Simulation summary

Au at the Σ19 (116)[1-10] symmetric tilt grain boundary in bcc Mo, Mo substitutional site, 3.1 Å off the boundary plane, 1 solute/0.61 nm² by DFT (r2SCAN) (remark: this method missed its lab check) -> segregation energy from a substitutional site in bulk Mo (negative if bound) -1.00 eV